DFT results

K₂AgIrCl₆ in R-3; r2SCAN+rVV10 shifted to the HSE06 gap; calculated absorption onset relative to the band gap: 0.29 eV; threshold energy for direct absorption of 10 per micrometer: 3.97 eV; direct contribution to the absorption coefficient at 589 nm: 0.00 per μm; η_max of an ideal 0.5 μm thick solar cell (direct transitions only): 5.6 %
monoclinic SiAs; r2SCAN+rVV10 shifted to the HSE06 gap; calculated absorption onset relative to the band gap: 0.60 eV; threshold energy for direct absorption of 10 per micrometer: 2.88 eV; direct contribution to the absorption coefficient at 589 nm: 0.83 per μm; η_max of an ideal 0.5 μm thick solar cell (direct transitions only): 16.4 %